Computed values

Q: What does PBE+D3(BJ) give for Br incorporated on the S sublattice (BrS) (next to 3 Mo) in ZrMoS₄ in P6̄m2 (on 1 of 16 sublattice sites)?
A: The substitutional energy is 0.74 eV.

Task: estimate the rev-vdW-DF2 result for a sheet of H2NiO2 in P-3m1 (1 layer).
Answer: total magnetic moment per atom 0.40 μB/atom

Task: estimate the LDA result for a neutral Se vacancy (site 1 of 4) in NbW3Se8 in Pmm2 (24-atom cell).
Answer: D(E) averaged from about 0.4 eV below to about 0.4 eV above EF 0.312 states/eV per atom

Task: estimate the GGA-PBE result for a (100)-oriented film of NiSb₂ (around 10 Å in thickness).
Answer: D(E) averaged from about 0.2 eV below to about 0.2 eV above EF 0.352 states/eV per atom

Q: What does GGA-PBEsol give for the (100) surface of ZrSe2 in P21/c (19.2 Å film)?
A: The calculated band-gap energy is 0.24 eV.
When bulk ZrSe2 (1T, P-3m1) is measured, the band gap is 1.1 eV.

Q: What does PET-MAD-S 1.6 (machine-learned potential) give for ZnSiN₂ in P3m1?
A: The lowest zone-centre optic mode frequency (negative when imaginary) is 180.8 cm-1.

Task: estimate the r²SCAN result for I substituting for Te in Hf2S2SeTe in P3m1 (1 in 4) (remark: doubtful: it includes the strain energy of another functional's geometry).
Answer: substitutional energy -0.01 eV

Q: What does GGA-PBEsol give for a neutral Mn vacancy in CrMnO4 in Cmmm (24-atom cell)?
A: The mean outward relaxation of the nearest neighbours around the defect is 0.208 Å and the greatest distance moved by any host atom is 0.270 Å.

Q: What does GGA-PBEsol give for Li₂Sr₂CTe in Pmn2₁?
A: The a-axis length is 4.101 Å, the cell length b is 7.497 Å and the unit cell dimension c is 8.483 Å.

Task: estimate the HSE06@PBE result for the (0 1 0) surface of BaSrF₂I₂ in P2₁/m (film 9.1 angstroms in thickness).
Answer: calculated direct band gap 5.179 eV

Q: What does PET-MAD-S 1.6 (machine-learned potential) give for K₃RbF₂Cl₂ in Pm?
A: The mean atomic volume is 27.9 A^3/atom.

Task: estimate the LDA result for In₂SeS in Pmn2₁.
Answer: hole effective mass (harmonic mean over directions) 0.244 m_0 and highest Gamma-point phonon wavenumber of the calculated cell 296.4 cm-1

Q: What does RPBE+U give for TiIn3O6 in R3?
A: The D(E) averaged from about 0.4 eV below to about 0.4 eV above EF is 0.245 states/eV per atom, the spin polarization near EF is 52.53 % and the maximum atom-resolved spin moment is 0.370 μ_B.

Q: What does optB88-vdW give for a sheet of InAlSeTe in P3m1 (1 layer) (remark: doubtful)?
A: The VBM depth below vacuum is 6.35 eV.

Task: estimate the GGA-PBEsol result for MgTaNbO₆ in P4̄2₁m.
Answer: a-axis length 4.726 Å, unit cell dimension c 9.165 Å, crystallographic density Dx 6.395 g/cc, mean nearest-neighbour distance 1.988 Å and shortest nearest-neighbor distance 1.964 Å

Task: estimate the r²SCAN result for the (1 0 0) surface of YRu₂Si₂ in I4/mmm (film 8.3 angstroms in thickness) (remark: doubtful: the average over energy may be far from the value at the Fermi level itself, and can even change the other way).
Answer: D(E) averaged from about 0.2 eV below to about 0.2 eV above EF 0.690 states/eV per atom